Formula	Symmetry	Case	Method	Remark	Result
C₂CoNi	P4/mmm, No. 123	-	r2SCAN	doubtful: it includes the strain energy of another functional's geometry	ΔE_f 1.37 eV per atom
WSn2ReS8	P3m1	-	rev-vdW-DF2	-	calculated VBM–CBM gap 0.00 eV
ordered Ta₀.₅Nb₀.₅W	Pm, No. 6	-	PBEsol	-	DOS near E_F (about ±0.4 eV) 0.675 states/eV per atom; total energy with respect to the P2/m-ordered phase -1.829 meV per atom
Bi₂Cs₃	C2/c, No. 15	+0.5% uniaxial strain parallel to [100]	PBEsol	-	calculated VBM–CBM gap 0.00 eV
Ag₂In	P6₃/mmc, No. 194	-	PBEsol	-	DOS near E_F (about ±0.2 eV) 0.227 states/eV per atom
GeSiC2	P-4m2	-	MACE-MPA-0 (machine-learned potential)	-	average volume per atom 11.4 Å³ per atom
GeSb₂Te₄ (GST124)	R3̄m, No. 166	+1% uniaxial strain parallel to [11̄00]	PBEsol	-	average volume per atom 28.9 Å³ per atom
ordered Hf₀.₅Zr₀.₅O₂	Pc, No. 7	4 GPa	PBEsol	-	conduction-band effective mass 1.34 m₀